AMSET without the carriers' screening of phonons (r²SCAN's bands fitted to HSE06's, with spin-orbit coupling) predicts that LiAlTe2 (space group I-42d) has an n-type carrier mobility at 600 K computed with AMSET of 36 cm² V⁻¹ s⁻¹, a peak n-type thermoelectric power factor S²σ at 600 K from AMSET of 15.5 μW/(cm K²), an n-type Seebeck coefficient S (10¹⁹ cm⁻³, 600 K, AMSET) of -361 uV/K, a peak n-type ZT at 600 K with an assumed lattice thermal conductivity of 0.55, a second-best-axis μn at 600 K computed with AMSET of 36 cm² V⁻¹ s⁻¹ and an inverse electron lifetime due to polar phonons in the impurity-free crystal at 600 K of 96.9 per ps.